formula; symmetry; system; theory; remark; result; measured
Ti2AgNiAl2; P-6m2; -; PBEsol; -; "density of states within about 0.2 eV of the Fermi level 0.924 states/eV per atom; shear modulus (Hill average) 57.56 GPa; Young's modulus (Hill average) 151.1 GPa; elastic constant C11 247.1 GPa; elastic constant C12 105.4 GPa; elastic constant C13 85.31 GPa"; -
Ti3ZnCo2; P4/mmm; -; BLYP; -; density of states within about 0.2 eV of the Fermi level 1.024 states/eV per atom; -
Cs2MoBr6; Fm-3m; -; LDA; -; "density of states within about 0.2 eV of the Fermi level 0.699 states/eV per atom; spin polarisation near the Fermi level 100 %; largest spin moment on one atom 1.549 μB"; -
RbMoSeO6; P312; ε_[11-20] = +1%, uniaxial; PBEsol; -; "density of states within about 0.2 eV of the Fermi level 0.195 states/eV per atom; energy relative to the unstrained cell 0.014 meV/atom; uniaxial stress, positive in tension 1.018 GPa"; -
iron monoboride (FeB); P-6m2; (11-20) in-plane biaxial strain of +1.5%; LDA; -; "density of states within about 0.2 eV of the Fermi level 0.443 states/eV per atom; mean Fermi velocity 3.608 10⁵ m/s; energy relative to the unstrained cell 7.100 meV/atom; mean in-plane stress, positive in tension 9.716 GPa"; -
GeSi3C3Sn; Pm; -; r2SCAN; -; density of states within about 0.2 eV of the Fermi level 0.050 states/eV per atom; -
ZrMoN; P4/nmm; P = 8 GPa; revTPSS; -; density of states within about 0.2 eV of the Fermi level 0.413 states/eV per atom; -
Zr3AlC2N2; P3m1; same cell size and shape as Nb3AlC2N2; PBEsol; -; density of states within about 0.2 eV of the Fermi level 0.455 states/eV per atom; -
CoPt2Pd2; I4mm; on the lattice of CoPt2Ni2; mBEEF; -; "density of states within about 0.2 eV of the Fermi level 1.097 states/eV per atom; spin polarisation near the Fermi level -12.09 %; largest spin moment on one atom 2.039 μB"; -
Ti3In; I4/mmm; ε_[001] = +1%, uniaxial; LDA (VWN); -; "density of states within about 0.2 eV of the Fermi level 1.013 states/eV per atom; mean Fermi velocity 2.343 10⁵ m/s"; -
HfZrSi2; Amm2; on the lattice of HfZrGa2; MS2; -; "density of states within about 0.2 eV of the Fermi level 0.286 states/eV per atom; mean Fermi velocity 4.306 10⁵ m/s"; -
PdSe2F; C222_1; -; HISS; -; density of states within about 0.2 eV of the Fermi level 0.285 states/eV per atom; -
Cu3Sn; P6_3/mmc; (0001) in-plane biaxial strain of -1%; HSE06; doubtful; "density of states within about 0.2 eV of the Fermi level 0.182 states/eV per atom; energy relative to the unstrained cell 1.733 meV/atom"; -
MnGaGe; P4/nmm; ε_[100] = -2.4%, uniaxial; HSE06; -; "density of states within about 0.2 eV of the Fermi level 0.216 states/eV per atom; spin polarisation near the Fermi level 1.67 %; largest spin moment on one atom 3.983 μB"; unstrained MnGaGe (Cu2Sb type, P4/nmm): ordered moment 1.66 μB (for Mn, M(I) site)
HfTaNiSi3; Amm2; -; r2SCAN; -; density of states within about 0.2 eV of the Fermi level 0.467 states/eV per atom; -
VB2; R-3m; -; LDA; -; "density of states within about 0.2 eV of the Fermi level 0.487 states/eV per atom; mean Fermi velocity 4.304 10⁵ m/s"; -
CuHf2Sb3; P-4m2; -; HSE06; -; density of states within about 0.2 eV of the Fermi level 0.304 states/eV per atom; -
CaPd2Sn; R-3m; -; HSE06; -; "density of states within about 0.2 eV of the Fermi level 0.397 states/eV per atom; mean Fermi velocity 8.518 10⁵ m/s; shear modulus (Hill average) 30.43 GPa; Young's modulus (Hill average) 76.44 GPa; elastic constant C11 157.9 GPa; elastic constant C12 72.15 GPa"; -
CaPtCu4; P-6m2; -; LDA; -; density of states within about 0.2 eV of the Fermi level 0.298 states/eV per atom; -
Ta3Ga; P4/mmm; -; WC; -; density of states within about 0.2 eV of the Fermi level 0.515 states/eV per atom; -
V3W2Al; P4/mmm; -; WC; -; density of states within about 0.2 eV of the Fermi level 0.753 states/eV per atom; -
TaMo2SiC4; P3m1; -; PBEsol; -; "density of states within about 0.2 eV of the Fermi level 0.241 states/eV per atom; shear modulus (Hill average) 57.59 GPa; Young's modulus (Hill average) 158.9 GPa; elastic constant C11 321.0 GPa; elastic constant C13 167.2 GPa; elastic constant C33 253.0 GPa"; -
Sr2IrCu; R3m; -; SCAN+rVV10; -; "density of states within about 0.2 eV of the Fermi level 0.552 states/eV per atom; mean Fermi velocity 2.553 10⁵ m/s"; -
Ni2Al3; P6_3/mmc; -; r2SCAN; -; density of states within about 0.2 eV of the Fermi level 0.439 states/eV per atom; -